Computed values

With ωB97M-V/SMD//B3LYP-D4 with no outer waters, we obtain for the aqueous-phase ligand exchange [Sn(C6H4O2)(H2O)2] + C6H4O2²⁻ → [Sn(C6H4O2)2]²⁻ + 2 H2O (ligand, in any protonation state: catecholate) (remark: this method missed its lab check; the method's mean absolute error on like measurements is 9.3 log units) a log10 of the binding constant at 25 °C of 20.2 and a standard Gibbs energy of reaction at 25 °C of -115.4 kJ/mol.
With TASK, we obtain for Mg on Hf's site near the interface of monoclinic HfO2(001) on amorphous SiO2 (site bonded to 7 O atoms, 1.2 Å on the monoclinic HfO2 side of interface 2) (remark: one site in one model; shallow levels aren't counted; a charge that is stable in HSE06 wasn't tried in r2SCAN) a stable charge with the Fermi level at the VBM of monoclinic HfO2 of 2 e and a stable charge with the Fermi level at the CBM of monoclinic HfO2 of -2 e.
With ωB97M-V/SMD//B3LYP-D4 with 12 explicit outer waters, we obtain for [AsO(C2H3O2)2(OH)2]- (solvent: water) (trigonal bipyramidal, singlet, ligand bound by 2 carboxyl O; ligand, in any protonation state: acetate) a total intrinsic atomic orbital charge on the outer waters of -0.37 e.
Calculations on a single Zn adatom on bare TiC(100) with RPBE (remark: the same calculation in r2SCAN+rVV10 missed its lab check on metal adatoms) yield an adsorption energy from the free atom (negative if bound) of -0.045 eV.
With r2SCAN+rVV10, we obtain for a slab model of the orthorhombic Pca21 ZrO2 (011) surface (free-standing, 6 cation layers) (polar axis [001], no adsorbates) (remark: not checked against measurements; it may have no barrier to the lower form; only metastable) a mean cation Bader charge in cation layer 1 (counted from the polarization's positive face) of 2.58 e, a mean cation Bader charge in cation layer 2 (counted from the polarization's positive face) of 2.65 e, a mean cation Bader charge in cation layer 3 (counted from the polarization's positive face) of 2.68 e, a mean cation Bader charge in cation layer 4 (counted from the polarization's positive face) of 2.68 e, a mean cation Bader charge in cation layer 5 (counted from the polarization's positive face) of 2.66 e and a mean cation Bader charge in cation layer 6 (counted from the polarization's positive face) of 2.62 e.
Calculations on the post-reaction complex for the gas-phase ligand metathesis TaHCl4 + AlH3 → TaH2Cl3 + AlH2Cl (total electron spin 0) with ωB97X-D3(BJ) yield an entropy at 298 K and 1 bar relative to the separated reactants of -149.0 J/(mol K), a Ta-Al distance (additional bond between the two reactants) of 2.74 Å, a Ta-Al Mayer bond order (additional bond between the two reactants) of 0.49, a Ta-H distance (additional bond between the two reactants) of 1.87 Å, a Ta-H Mayer bond order (additional bond between the two reactants) of 0.53 and a total Hirshfeld charge on the first reactant's atoms of -0.09 e.
Calculations on inward diffusion of N at the Si-terminated C49-TiSi2(021) surface (axes a < c < b, the most weakly bound atom of an adsorbed layer of 4.9 N atoms/nm² (4 per cell), with the others left on the surface, from its most stable site on the surface to that up to 2.37 Å deep) with BEEF-vdW on rescaled rev-vdW-DF2 geometries (remark: not checked against measurements; the real surface would probably be partly covered by its own adatoms) yield an overall barrier (without zero-point energy) of 1.46 eV.
Calculations on SiH3Cl adsorbed on Si-terminated Mo3Si(110) precovered with 17.7 F per nm² (surface cell area 1.35 nm²) with optB88-vdW//rev-vdW-DF2 (remark: the same calculation in rev-vdW-DF2 missed its lab check on clean surfaces; the surface itself rearranges) yield an adsorption energy (negative if bound) of -0.38 eV.